{"compound": "HgP", "space_group": "R-3m", "method": "HSE06, on the structure from r²SCANh, of the electrons alone, at long wavelengths", "HSE06 refractive index": 4.728, "HSE06 birefringence": 1.342}
{"compound": "HfV2O6", "space_group": "Pbcn, orthorhombic", "method": "HSE06, on the structure from r²SCAN+U, of the electrons alone, at long wavelengths", "HSE06 refractive index": 2.445, "HSE06 birefringence": 0.214}
{"compound": "ferric vanadate", "space_group": "Cmcm, orthorhombic", "method": "HSE06, on the structure from r²SCAN+U, of the electrons alone, at long wavelengths", "HSE06 refractive index": 2.178, "HSE06 birefringence": 0.056}
{"compound": "In2V2O7", "space_group": "C2/m", "method": "HSE06, on the structure from r²SCAN+U, of the electrons alone, at long wavelengths", "HSE06 refractive index": 2.325, "HSE06 birefringence": 0.495}